{"compound": "HfW", "space_group": "No. 11", "method": "TM", "density of states within about 0.2 eV of the Fermi energy [states/eV per atom]": 0.980, "average band velocity magnitude at E_F [10⁵ m/s]": 3.679}
{"compound": "TiSSe", "space_group": "No. 164", "method": "optB88-vdW", "density of states within about 0.2 eV of the Fermi energy [states/eV per atom]": 0.238}
{"compound": "LaYRhNi", "space_group": "No. 38", "method": "HISS", "density of states within about 0.2 eV of the Fermi energy [states/eV per atom]": 0.540, "average band velocity magnitude at E_F [10⁵ m/s]": 4.695}
{"compound": "Mn3Co", "space_group": "No. 221", "method": "r2SCAN+rVV10", "remark": "doubtful", "density of states within about 0.2 eV of the Fermi energy [states/eV per atom]": 1.276, "average band velocity magnitude at E_F [10⁵ m/s]": 3.057}
{"compound": "NbRhNi", "space_group": "No. 107", "system": "lattice parameters set to NbRhAu values", "method": "r2SCAN meta-GGA", "density of states within about 0.2 eV of the Fermi energy [states/eV per atom]": 0.598, "average band velocity magnitude at E_F [10⁵ m/s]": 3.186, "direction-averaged Drude plasma frequency [eV]": 3.611, "intraband plasma frequency ω_p (E ∥ ab) [eV]": 3.831, "bare c-axis plasma frequency ω_p,c [eV]": 3.127, "direction-averaged ρλ [10⁻¹⁶ Ω m²]": 15.12}
{"compound": "Eu2PdCuP2", "space_group": "P-6m2", "method": "DFT (PBEsol)", "density of states within about 0.2 eV of the Fermi energy [states/eV per atom]": 2.321, "degree of spin polarisation around E_F [%]": 95.55, "polycrystalline shear modulus in the Voigt-Reuss-Hill approximation [GPa]": 49.67, "E_VRH [GPa]": 126.0, "stiffness matrix element C11 [GPa]": 188.3, "stiffness matrix element C12 [GPa]": 76.22}
{"compound": "Ti2GaO", "space_group": "No. 160", "method": "DFT-LDA", "density of states within about 0.2 eV of the Fermi energy [states/eV per atom]": 0.621, "average band velocity magnitude at E_F [10⁵ m/s]": 2.229}
{"compound": "Ni5Pb", "space_group": "No. 65", "system": "lattice parameters set to Ni5Ge values", "method": "r2SCAN meta-GGA", "density of states within about 0.2 eV of the Fermi energy [states/eV per atom]": 1.198}